{"formula": "IIrS", "sg": "Pmmn, #59", "xc": "r2SCAN+rVV10", "me*[010] [m₀]": 0.14, "a-axis electron effective mass [m₀]": 3.4, "electron effective mass along the c axis [m₀]": 13}